Calculated properties

crystal	space group	system	theory	remark	result
4H-SiC	P63mc	phosphorus on the carbon site next to phosphorus on the silicon site, on a hexagonal C lattice site and a quasi-cubic Si lattice site, total spin moment 0 μB in the +2 charge state and 1 μB in the +1 charge state	HSE06	one charge is never the lowest (negative U); the pair isn't bound at some charges; such energies were too low in their lab check	E_opt (vertical), electron photoionization to the conduction band from charge +1 1.38 eV; vertical emission energy for radiative hole capture at charge state +1 1.76 eV
GaN	-	beryllium on the gallium site next to fluorine on the nitrogen site, M_tot = 1 μ_B at q = 0, M_tot = 0 μ_B at q = -1	HISS	one charge is never the lowest (negative U); such values missed their lab check	E_opt (vertical), electron photoionization to the conduction band from charge -1 2.18 eV; vertical emission energy for radiative hole capture at charge state -1 1.87 eV
cubic Y2O3	-	copper on the yttrium site, at the Y site with 6 O neighbors (average distance 2.28 Å), spin moment 1 μB in the +1 charge state and 2 μB in the 0 charge state, with the +1 charge state in a metastable structure	HISS	may be a broken-symmetry spin state; the host also self-traps holes; such values missed their lab check	vertical hole photoionization energy of the defect in charge state +1 2.38 eV
theta-Al2O3	-	oxygen vacancy, at the O site with 3 Al neighbors (average distance 1.79 Å), spin moment 0 μB in the 0 charge state and 1 μB in the -1 charge state	r²SCAN	one charge would lose its carrier to a band; such energies were too low in their lab check	E_opt (vertical), electron photoionization to the conduction band from charge -1 1.15 eV; vertical emission energy for radiative hole capture at charge state -1 4.42 eV
monoclinic ZrO2	P21/c	interstitial O, net spin 1 μB at charge +1 and 0 μB at charge 0	HISS	one charge is never the lowest (negative U); the host also self-traps holes; such values missed their lab check	vertical hole photoionization energy of the defect in charge state +1 3.30 eV
GaAs	-	beryllium on the gallium site next to an arsenic vacancy, M_tot = 1 μ_B at q = -1, M_tot = 0 μ_B at q = -2	r²SCAN	one charge is never the lowest (negative U); the pair isn't bound at some charges; such energies were too low in their lab check	E_opt (vertical), electron photoionization to the conduction band from charge -2 0.44 eV; vertical emission energy for radiative hole capture at charge state -2 0.52 eV
ZnO	-	indium on the zinc site next to hydrogen in an interstitial position, total magnetic moment 1 μB for q = +1 and 0 μB for q = 0, metastable configuration at q = 0	r²SCAN	one charge is never the lowest (negative U); the pair isn't bound at some charges; one charge would lose its carrier to a band; such energies were too low in their lab check	E_opt (vertical), electron photoionization to the conduction band from charge 0 0.41 eV; vertical emission energy for radiative hole capture at charge state 0 0.84 eV